Computed values

Task: estimate the r2SCAN meta-GGA result for Nb₄GaSiC₂ (P-6m2).
Answer: nearest neighbours (Nb–C) 2.19 Å, nearest neighbours (Nb–Si) 2.65 Å and nearest neighbours (Nb–Ga) 2.81 Å

Task: estimate the r2SCAN meta-GGA result for Na₄Sc₃InS₈ (R-3m).
Answer: nearest neighbours (Sc–S) 2.60 Å, nearest neighbours (In–S) 2.64 Å and nearest neighbours (Na–S) 2.84 Å

Task: estimate the r2SCAN+U result for Ba₃Fe₂ZrO₈ (P-3m1).
Answer: nearest neighbours (Fe–O) 1.79 Å, nearest neighbours (Zr–O) 2.10 Å and nearest neighbours (Ba–O) 2.41 Å

Task: estimate the r2SCAN meta-GGA result for Hf₃Mn₂In₃ (P-62m).
Answer: nearest neighbours (Hf–Mn) 2.78 Å and nearest neighbours (Mn–In) 2.89 Å

Task: estimate the r2SCAN meta-GGA result for LaNiGa (Pnma).
Answer: nearest neighbours (Ni–Ga) 2.46 Å and nearest neighbours (La–Ni) 2.94 Å

Task: estimate the r2SCAN+U+rVV10 result for RbCuAuCl₆ (P1).
Answer: nearest neighbours (Cu–Cl) 2.20 Å, nearest neighbours (Au–Cl) 2.27 Å and nearest neighbours (Rb–Cl) 3.26 Å

Task: estimate the r2SCAN meta-GGA result for Nb₂W₃Mo₄ (P-3m1).
Answer: nearest neighbours (Mo–Mo) 2.71 Å, nearest neighbours (W–Mo) 2.74 Å and nearest neighbours (Nb–Mo) 2.75 Å

Q: What does r2SCAN+rVV10 give for Pb₃MgCl₈ (R-3m)?
A: The nearest neighbours (Mg–Cl) is 2.56 Å and the nearest neighbours (Pb–Cl) is 2.85 Å.

Task: estimate the r2SCAN+rVV10 result for La2YInN (P4/mmm).
Answer: nearest neighbours (Y–N) 2.42 Å, nearest neighbours (La–N) 2.56 Å and nearest neighbours (La–In) 3.52 Å

Task: estimate the r2SCAN+rVV10 result for K₃AuBr₂ (I4/mmm).
Answer: nearest neighbours (K–Br) 3.27 Å and nearest neighbours (K–Au) 3.28 Å

Q: What does r2SCAN meta-GGA give for Li₄Ge (P2₁3)?
A: The nearest neighbours (Li–Ge) is 2.61 Å.

Task: estimate the r2SCAN+U result for Zr₁₁VO₂₄ (Pmm2).
Answer: nearest neighbours (V–O) 1.82 Å and nearest neighbours (Zr–O) 2.02 Å

Q: What does r2SCAN meta-GGA give for CaAm₂(BO₃)₂ (C2/m)?
A: The nearest neighbours (B–O) is 1.37 Å, the nearest neighbours (Ca–O) is 2.31 Å and the nearest neighbours (Am–O) is 2.60 Å.

Task: estimate the r2SCAN+rVV10 result for Pm₂TbIn₃Te₆ (C2/m).
Answer: nearest neighbours (Tb–Te) 3.10 Å, nearest neighbours (Pm–Te) 3.15 Å and nearest neighbours (In–Te) 3.36 Å

Q: What does r2SCAN meta-GGA give for CrAg8 (I4/mmm)?
A: The nearest neighbours (Ag–Ag) is 2.89 Å and the nearest neighbours (Cr–Ag) is 2.89 Å.

Q: What does r2SCAN meta-GGA give for La2Co2Ag (Cmmm)?
A: The nearest neighbours (Co–Co) is 2.25 Å, the nearest neighbours (Co–Ag) is 3.01 Å and the nearest neighbours (La–Co) is 3.01 Å.